{"formula": "RuCpEt(CO)2 adsorbed on bare RuO2(110)", "case": "coverage 0.85 per nm², intact", "xc": "r²SCAN+rVV10", "remark": "the slab's magnetism is unchecked; the slab's magnetism is probably much exaggerated", "substrate deformation energy E_def,sub [eV]": 0.09, "E(adsorbate in adsorbed geometry) − E(relaxed free adsorbate) [eV]": 0.16, "interaction energy of the deformed adsorbate and surface [eV]": -2.19, "non-local van der Waals contribution to the adsorption energy [eV]": -0.75}
{"formula": "adsorbed CoI₂ on Co/Si-terminated CoSi(100)", "xc": "RPBE//rev-vdW-DF2", "remark": "the same calculation in rev-vdW-DF2 missed its lab check on binding energies", "ΔG_ads (harmonic approximation, 200 °C, 10 Pa) [eV]": -1.54, "ΔG_ads (harmonic approximation, 300 °C, 10 Pa) [eV]": -1.26, "ΔG_ads (harmonic approximation, 400 °C, 10 Pa) [eV]": -0.97}
{"formula": "β-Si3N4(0001) with 6.0 NH2 and 6.0 NH per nm²", "case": "reaction N-SiHCl2* + NH3 → N-SiHCl(NH2)* + HCl (co-reactant's ligand exchange; following N-H* + SiHCl3 → N-SiHCl2* + HCl; the grafted Si is bonded to one NH of the surface), 1.50 nm² cell", "xc": "r²SCAN+rVV10", "r(Si-N), bond formed, in the product geometry [Å]": 1.70}
{"formula": "amorphous Ta30Al45N25", "case": "melt-quenched, atoms at rest", "xc": "PBEsol + Kubo-Greenwood", "remark": "the same calculation in r2SCAN missed its lab check on glasses; a learned potential made the glass", "ρ(T → 0) [μΩ cm]": 242}
{"formula": "Al(CH₃)₂F* on W(110)", "xc": "r²SCAN+rVV10//rev-vdW-DF2", "remark": "the same calculation in rev-vdW-DF2 missed its lab check; a bond is so stretched that an adsorbate may be little more than its pieces; some starts fell apart, so it may be short-lived", "ΔE_ads (negative for stable adsorption) [eV]": -2.39, "ΔE_form (ref. Al(s), CH₄(g), HF(g), H₂(g)) [eV]": -2.38}
{"formula": "SiH₄ adsorbed on hydroxylated α-Al₂O₃(0001) with 15.3 × 10¹⁴ bridging OH per cm²", "case": "coverage 0.73 per nm², intact", "xc": "r²SCAN+rVV10", "sum of the net atomic Bader charges over the adsorbate [e]": 0.00, "vacuum energy level shift on adsorption [eV]": 0.12}
{"formula": "hydroxylated monoclinic HfO₂(001) surface bearing 7.6 bridging OH/nm², after 7.6 OH/nm² were substituted by Br", "case": "1.05 nm² cell", "xc": "RPBE//r²SCAN+rVV10", "vacuum level shift relative to the unmodified surface, referenced to the electrostatic potential deep in the slab [eV]": 1.22}
{"formula": "tungsten disilicide (WSi₂)", "sg": "I4/mmm", "case": "silicon atoms randomly occupying tungsten lattice sites, 12.2 per 100 lattice sites, or 37% of the W sites, atoms at rest, averaged over directions", "xc": "PBEsol + Kubo-Greenwood", "remark": "not checked against measurements; the host has few or slow carriers, so it may be off severalfold; the lattice partly rebuilt itself on relaxing", "residual (zero-temperature) resistivity [μΩ cm]": 176, "ratio of residual resistivity ρ0 to defect content [μΩ cm per % of sites]": 14}
{"formula": "[Sc(H₂O)₇]³⁺(aq) + NO₃⁻(aq) ⇌ [Sc(NO₃)(H₂O)₅]²⁺(aq) + 2 H₂O", "case": "ligand, in any protonation state: nitrate", "xc": "r²SCAN-D4/SMD//B3LYP-D4 with 12 explicit outer waters", "remark": "the same calculation in ωB97M-V/SMD missed its lab check; the method's mean absolute error on like measurements is 1.9 log units; a species may have a lower form", "log K for binding at 25 °C": 4.0}
{"formula": "gas-phase dissociation SeMe(SH)⁻ → Se(SH)⁻ + CH3", "xc": "ωB97M-V//ωB97X-D3(BJ)", "remark": "not checked against measurements", "dissociation energy D_0 [eV]": 1.08}
{"formula": "polar orthorhombic (Pca21) ZrO2 with Se on 6.25% of the anion sites", "case": "stress-free, Zr32O60Se4 cell, single domain, axis 1 the long one and 3 along the polarization as counted from fluorite", "xc": "r²SCAN", "remark": "not checked against measurements", "piezoelectric stress constant e33 [C/m2]": -1.96, "piezoelectric stress constant e31 [C/m2]": -1.80, "piezoelectric stress constant e32 [C/m2]": -1.39, "piezoelectric stress constant e15 [C/m2]": -0.22, "piezoelectric stress constant e24 [C/m2]": 0.30}
{"formula": "YAl₃N₄", "sg": "Cm", "case": "zinc at the yttrium position, an ordered alloy", "xc": "r²SCAN", "distance between Zn and its nearest neighbor N in the +1 charge state [Å]": 1.92, "zinc displacement from the lattice site in the +1 charge state [Å]": 0.49}
{"formula": "Σ3 (112)[11̄0] symmetric tilt CSL boundary in CsCl-type NiAl with Ni substituted by W", "case": "one solute atom per 0.80 nm²", "xc": "RPBE", "remark": "not checked against measurements", "minimum segregation energy over all sites, relative to a substitutional site in bulk NiAl (negative if bound) [eV]": -0.52}
{"formula": "gallium nitride (GaN)", "case": "boron at the gallium position, net spin 1 μB at charge +1 and 0 μB at charge 0", "xc": "r²SCAN", "remark": "one charge would lose its carrier to a band; such values missed their lab check", "1D effective phonon energy ħΩ, charge +1, +1/0 CCD [meV]": 33, "lattice relaxation energy in charge state 0, starting from the relaxed structure of charge state +1 [eV]": 1.23, "Huang–Rhys factor on the q = 0 potential energy surface, starting from the q = +1 structure": 21, "1D effective phonon energy ħΩ, charge 0, +1/0 CCD [meV]": 55, "photoluminescence linewidth at 0 K for recombination of a conduction-band electron with the defect in charge state +1 [eV]": 0.37}
{"formula": "wurtzite AlN with Mg on 25% of the cation sites and Ta on 12.5% of the cation sites", "case": "(0001) film at -1% biaxial strain, one quasi-random Al30Mg12Ta6N48 cell, lowest unconstrained path found for polarization reversal in 48 formula units", "xc": "GGA-PBEsol", "remark": "not checked against measurements", "barrier height for polarization switching [meV per formula unit]": 61.7}
{"formula": "a-SiO₂ surface with OH coverage of 4.1 nm⁻²", "case": "etch step (*O)2SiCl2 + HF(g) → (*O)SiCl2F + *OH (HF breaking the Si-O back bond; once the site has reacted with 1 HCl), at the Si that starts bonded to O at 1.60, O at 1.61, Cl at 2.02 and Cl at 2.04 Å, whose 1.61 Å bond breaks, 1.45 nm² cell", "xc": "transition-state theory on HSE06-D3(BJ)//r²SCAN+rVV10 with a ωB97M-V cluster correction", "remark": "r2SCAN+rVV10 missed its lab check on barriers; one patch of a glass that a learned potential made; one site of one small amorphous model; the surface is metastable, as it has a lower form", "log10 of the reaction rate per free site in s⁻¹ from the gas phase at 1 Torr and 25 °C": -12.5, "log10 of the reaction rate per free site in s⁻¹ from the gas phase at 1 Torr and 250 °C": -6.2, "log10 of the reaction rate per free site in s⁻¹ from the gas phase at 1 Torr and 600 °C": -2.8, "log10 of the elementary-step rate constant in s⁻¹ from the adsorbed state at T = 25 °C": -12.4, "log10 of the elementary-step rate constant in s⁻¹ from the adsorbed state at T = 250 °C": -1.9, "log10 of the elementary-step rate constant in s⁻¹ from the adsorbed state at T = 600 °C": 3.7}
{"formula": "SiH₃CH₃ surface species on a Mo₃Si(110) slab with silicon termination", "xc": "r²SCAN+rVV10//rev-vdW-DF2", "remark": "the same calculation in rev-vdW-DF2 missed its lab check", "ΔE_ads (negative for stable adsorption) [eV]": -1.54, "E_form (ref. CH₄(g), SiH₄(g), H₂(g)) [eV]": -1.29}
{"formula": "gas-phase reaction V(NtBu)Et3 → V(NtBu)Et2 + Et", "xc": "a collision-limit estimate on r²SCAN-D4//PBE0-D3(BJ)", "remark": "not checked against measurements", "log10 of the upper limit to the high-pressure-limit rate constant (s⁻¹) at 200 °C": -4.1, "log10 of the upper limit to the high-pressure-limit rate constant (s⁻¹) at 300 °C": 0.0, "log10 of the upper limit to the high-pressure-limit rate constant (s⁻¹) at 400 °C": 2.9}
{"formula": "adsorbed BF₃ on an isolated S-deficient MoS₂ monolayer, one out of every 16 upper-face S atoms being absent", "case": "coverage 0.72 per nm², intact", "xc": "r²SCAN+rVV10", "remark": "not checked against measurements", "binding energy to the surface (negative if bound) [eV]": -0.26}
{"formula": "rutile cell of 8 TiO₂ formula units with 2 Ti replaced with Sc and 1 O atom removed", "case": "lowest arrangement found, (110) film clamped to the lattice of MoO2, space group Cm, the ideal rutile cell's axes a ≤ b, single domain at 0 K and fixed strain", "xc": "LDA", "remark": "the same calculation in r2SCAN+rVV10 missed its lab check; for one orientation of the dopants; r2SCAN+rVV10 missed a lab check of how strain shifts anatase's soft mode; undoped rutile TiO2 comes out much too soft", "electric-field-induced polarisation at 1 MV/cm along the softer of the two film-normal directions [μC/cm2]": 0.86, "ESD (1 MV/cm, field normal to film, softer sense) [J/cm³]": 0.43}
{"formula": "the reaction OH* → H* + O* on Al-terminated Al3Ti(110)", "xc": "r²SCAN+rVV10//rev-vdW-DF2", "remark": "not checked against measurements", "reaction energy at infinite separation of the adsorbed species [eV]": -0.70}
{"formula": "free-standing (111) slab of polar orthorhombic (Pca21) Hf₀.₅Zr₀.₅O₂ with 6 cation layers", "case": "polar axis c, Hf and Zr in alternate planes, bare", "xc": "r²SCAN+rVV10", "remark": "not checked against measurements; the k-mesh can miss a band edge", "ionization energy at the positive polar face [eV]": 4.91, "IP (P⁻ surface) [eV]": 7.21, "electron affinity of the positive polar surface [eV]": 2.50, "electron affinity χ of the negatively poled surface [eV]": 4.80, "computed bandgap energy (counting any surface states) [eV]": 2.41}
{"formula": "non-crystalline Ga₂O₃", "case": "O atom (bonded to 3 Ga; 2.63 Å from the defect) at an O vacancy holding two H (charge +2; as one H on metal and a hydroxyl; the missing O was bonded to 4 Ga; nearest metals Ga at 1.8 Å, Ga at 2.1 Å, Ga at 2.2 Å, Ga at 2.4 Å and Ga at 3.3 Å)", "xc": "r²SCAN", "remark": "not checked against measurements; a learned potential made the glass; without the cell's charged background, about 0.2 eV higher per unit of positive charge; with the core hole its sign may differ", "initial-state chemical shift of the O 1s binding energy from its mean in the defect-free film [eV]": 0.68, "initial-state contribution to the O 1s binding energy shift, referenced to the same atom with no defect present [eV]": 0.41}
{"formula": "gas-phase reaction WCp2H2 → WCp2H + H", "xc": "a collision-limit estimate on CCSD(T)//PBE0-D3(BJ)", "remark": "not checked against measurements", "log10 of the upper limit to the high-pressure-limit rate constant (s⁻¹) at 200 °C": -17.4, "log10 of the upper limit to the high-pressure-limit rate constant (s⁻¹) at 300 °C": -11.4, "log10 of the upper limit to the high-pressure-limit rate constant (s⁻¹) at 400 °C": -7.1}